## ScZn₂Ga₂ (I4/mmm), (100) surface plane, 5.9 Å film
HISS results
remark: doubtful: it includes the strain energy of another functional's geometry
surface energy per unit area: 1.41 J m⁻²

## IrIn5 (I4/mcm), (100) surface, 10.6 Å film
PBEsol results
surface energy per unit area: 0.72 J m⁻²

## Ir3Co (P-6m2), (11-20) surface, 6.7 Å film
PBEsol results
surface energy per unit area: 3.30 J m⁻²

## YbAu₂ (I4/mmm), (110) surface plane, 10.3 Å film
r²SCAN results
surface energy per unit area: 0.81 J m⁻²

## HfWN (P3m1), (11-20) surface plane, 7.8 Å film
PET-OMat-S (machine-learned potential) results
surface energy per unit area: 2.15 J m⁻²

## Hf₃ZnO (Cmcm), (110) surface plane, 6.4 Å film
vdW-DF-C09 results
remark: doubtful: it includes the strain energy of another functional's geometry
surface energy per unit area: 2.46 J m⁻²

## HfTiTa₂Ge₂ (I4mm), (100) surface plane, 5.7 Å film
PBEsol results
surface energy per unit area: 2.46 J m⁻²

## LaIrAs₂ (R-3m), (11-20) surface plane, 6.1 Å film
r2SCAN+SOC results
remark: doubtful: it includes the strain energy of another functional's geometry
surface energy per unit area: 1.21 J m⁻²

## La₃PSe₂ (C2/m), (010) surface plane, 19.1 Å film
r²SCAN results
surface energy per unit area: 1.26 J m⁻²

## In4NP3 (P3m1), (11-20) surface, 6.0 Å film
r²SCAN results
surface energy per unit area: 0.62 J m⁻²

## SrAl₂TiO₆ (C2/c), (010) surface plane, 11.0 Å film
AM05 results
remark: doubtful: it includes the strain energy of another functional's geometry
surface energy per unit area: 1.98 J m⁻²

## FeAsTe (P2₁/c), (100) surface plane, 11.2 Å film
r²SCAN results
surface energy per unit area: 0.82 J m⁻²

## Hf₂NbC₃ (P-3m1), (10-10) surface plane, 11.1 Å film
r²SCAN results
surface energy per unit area: 3.69 J m⁻²

## KRh₂P₂ (I4/mmm), (101) surface plane, 7.4 Å film
LDA results
remark: doubtful: it includes the strain energy of another functional's geometry
surface energy per unit area: 1.24 J m⁻²

## TaSn₂ (P6₄22), (0001) surface plane, 7.4 Å film
r2SCAN-L results
remark: doubtful: it includes the strain energy of another functional's geometry
surface energy per unit area: 1.22 J m⁻²

## HfTi₂Al₂ (P4/mbm), (100) surface plane, 14.7 Å film
MACE-MPA-0 (machine-learned potential) results
surface energy per unit area: 1.83 J m⁻²

## Bi₂Se₃ (P2₁/m), (100) surface plane, 14.4 Å film
PBEsol results
surface energy per unit area: 0.14 J m⁻²

## hcp Au (P6₃/mmc), (11-20) surface plane, 7.2 Å film
EAM (force field) results
surface energy per unit area: 0.96 J m⁻²
experimental value: Au (Fm-3m): mean surface energy 1.35 J/m² (solid-vapor)

## Na₂BaSiSe₄ (I-42m), (100) surface plane, 7.4 Å film
HSE12s results
remark: doubtful: it includes the strain energy of another functional's geometry
surface energy per unit area: 0.31 J m⁻²

## Ti₈Ir₂Ga (C2/m), (110) surface plane, 8.2 Å film
r²SCAN results
surface energy per unit area: 2.08 J m⁻²

## HfGe2BiO8 (I-4m2), (100) surface, 3.4 Å film
PBEsol results
surface energy per unit area: 0.80 J m⁻²

## AcBr₂I (Cmcm), (110) surface plane, 8.9 Å film
MACE-MPA-0 (machine-learned potential) results
surface energy per unit area: 0.29 J m⁻²

## KICl₂ (C2/c), (001) surface plane, 4.3 Å film
SevenNet-l3i5 (machine-learned potential) results
surface energy per unit area: 0.06 J m⁻²

## Sc₃Ru₂Al (P4/mmm), (110) surface plane, 4.6 Å film
r²SCAN results
surface energy per unit area: 1.76 J m⁻²

## Mg₃Hf₃Zr (P6₃/m), (0001) surface plane, 12.3 Å film
r²SCAN results
surface energy per unit area: 1.38 J m⁻²

## Hf5Zn (P4/mmm), (110) surface, 8.9 Å film
LDA results
remark: doubtful: it includes the strain energy of another functional's geometry
surface energy per unit area: 2.09 J m⁻²

## TaPtNiCu (I-4m2), (100) surface, 3.8 Å film
GAM results
remark: doubtful: it includes the strain energy of another functional's geometry
surface energy per unit area: 2.31 J m⁻²

## PtCu₂ (I4₁/amd), (001) surface plane, 11.1 Å film
r2SCAN+SOC results
surface energy per unit area: 1.92 J m⁻²

## Ta₅Co (C2/m), (100) surface plane, 4.8 Å film
HSE06 results
remark: doubtful: it includes the strain energy of another functional's geometry
surface energy per unit area: 2.73 J m⁻²

## YZr5Zn6 (Immm), (001) surface, 21.2 Å film
HISS results
remark: doubtful: it includes the strain energy of another functional's geometry
surface energy per unit area: 1.92 J m⁻²

## TaNbSn (I4mm), (100) surface plane, 7.0 Å film
r²SCAN results
surface energy per unit area: 2.27 J m⁻²

## ZrAuGa (P-6m2), (11-20) surface, 8.7 Å film
HSE06 results
remark: doubtful: it includes the strain energy of another functional's geometry
surface energy per unit area: 1.83 J m⁻²